First-principles data

[r²SCAN] CsRbKNaS2 in Pmm2: static ε_r = 10.5
[PBEsol] Na2CdGeS4 in I-4: static ε_r = 8.5
[PBEsol] Li4CuNI2 in Immm (remark: doubtful): static ε_r = 9.1
[PBEsol] Tl2HSBr in P21/m: static ε_r = 31.2